Calculations on an O vacancy near the interface of HfO2/SiO2 on Si(001) (0.1 Å into the amorphous SiO2 from interface 1, the upper (001) face of Si against SiO2, at a site bonded to 2 Si) with TASK (remark: one site in one model; the same calculation in HSE06 missed its lab check) yield an effective correlation energy U (negative for negative-U behavior), charge state -1 of -1.93 eV. Calculations on a vacancy of Sr in tetragonal SrTiO3 (I4/mcm) (charge -1, spin 1/2, about C1 symmetry, nucleus: O with 2 Ti at 1.88 to 2.07 Å and 2 Sr at 2.65 to 2.71 Å, 2.74 Å from the atom with the most spin, mean of 2 alike) with HSE06 (remark: this charge is never the stable one; some of the distortion may be the host's own) yield an isotropic ¹⁷O hyperfine constant A_iso of -4.08 MHz, an axial component of the ¹⁷O hyperfine tensor, (A∥ − A_iso)/2 of -5.03 MHz, a net spin within the atom's Voronoi cell of 0.028 electrons, a Ns↑ − Ns↓ in the atom's PAW sphere of 0.001 electrons and a p-projected spin magnetization within the atom's PAW sphere of 0.026 electrons. Calculations on Re at the coincidence interface of Mo(110) with O-terminated α-quartz SiO2(0001) (one solute atom per 1.19 nm², matched at 17:6 surface cells, rotated by 4.7°, SiO2 strained by -0.9% and -4.3%) with r²SCAN (remark: this method missed its lab check; an idealized interface, with no sites tried inside the SiO2; the partner has distorted; the conductor would break within itself first; the fracture surfaces are metastable; the bare oxygen-rich face may have a lower form) yield a Rice-Wang change in cleavage work per impurity atom (negative when embrittling), impurity left on the Mo side of the cleaved interface of 0.01 eV and a ΔW_sep (solute on the Mo fracture surface) of 0.00 J/m^2. With r²SCAN, we obtain for a carbon substitutional on oxygen in rutile SnO2 (#136) (net charge +4 e) (remark: metastable, as the same atoms form a lower defect; a lower, rearranged state exists) a Bader partial charge q on one oxygen atom lying 3.7 Å from the defect center of -1.26 e and a Bader partial charge q on one oxygen atom lying 4.2 Å from the defect center of -1.24 e. With HSE06 on r2SCAN geometries, we obtain for an In atom (bonded to 5 O at 2.07 to 2.21 Å) in amorphous phase of In-Ga-Zn-O with 2:1:1 cation stoichiometry (melt-quench model no. 2, without defects) (remark: such values missed their lab check, which had only other elements; a learned potential made the glass) a ¹¹⁵In nuclear quadrupole coupling constant (C_Q) of -214 MHz. With r2SCAN ΔSCF, we obtain for a defect pair of a carbon substitutional on silicon and potassium in an interstitial position in α-quartz SiO2 (charge +1, atom: O with 1 C at 1.43 Å, 1 Si at 1.66 Å and 1 K at 2.39 Å, 1.4 Å from the defect) (remark: such values missed their lab check) an O 1s BE shift vs. pristine crystal of 1.27 eV, an initial-state contribution to the O 1s core-level shift relative to the perfect crystal of 1.55 eV and a final-state relaxation contribution to the O 1s BE shift from the perfect-lattice value of -0.28 eV. With ωB97M-V//ωB97X-D3(BJ), we obtain for the silyl-transfer reaction MoF6 + Si2H6 → Mo(SiH3)F5 + SiH3F in the gas phase an Eckart tunnelling factor κ at 100 °C for the highest TS of 1, an Eckart tunnelling factor κ at 200 °C for the highest TS of 1, an Eckart tunnelling factor κ at 300 °C for the highest TS of 1 and an Eckart tunnelling factor κ at 400 °C for the highest TS of 1. With HSE06 (relaxed in HSE06), we obtain for F_O in low-density a-InGaZnO4 (5.24 g/cm³) (EF at the CB minimum, chemical potentials set to half the F2 and O2 energies, oxygen site previously 1.83 Å from Ga, 1.98 Å from Zn and 2.05 Å from In) (remark: a learned potential made the glass; not checked against measurements; one site in one model) an E_form, charge state +1 of -0.68 eV.